Simulation summary

RPBE on r2SCAN+rVV10 geometries gives a ferroelectric Pca2_1 Hf0.5Zr0.5O2(111) film sandwiched between Ru(0001) electrodes under short-circuit conditions (6 cation planes thick, ordered alloy, hcp Ru strained to fit the film, abrupt single-domain model, polarization counted from cubic fluorite, with Si in place of all the outermost cations at its top interface, polarized toward the top interface) (remark: not checked against measurements; the film became distorted at an interface) an out-of-plane internal field E_int in the film (positive if parallel to the polarization) of 3.0 MV/cm.